First-principles data

r2SCAN meta-GGA gives NbCo2Cu3Al2 in P3m1 a density of 7.224 g/cm³, a mean distance to the nearest neighbour of 2.408 Å, a lattice constant a of 4.017 Å, a lattice constant c of 7.490 Å and a mean distance from the Co site to its 11 nearest neighbours of 2.548 Å. OFR2 predicts that Nb5W4 in I4/mmm (-1% biaxial strain in the (001) plane) has a volume of 16.5 Å³ per atom. r2SCAN meta-GGA gives Ga4Al3As3Sb4 in R3m (on the lattice of Ga4Al3P3Sb4) a mean distance to the nearest neighbour of 2.498 Å and a mean distance from the As site to its 4 nearest neighbours of 2.484 Å. SOGGA predicts that ordered MgGeP1.5As0.5 in Pm (P1 order with 58% unlike pairs) (remark: doubtful: it includes the strain energy of another functional's geometry) has an energy of formation of -0.15 eV per atom.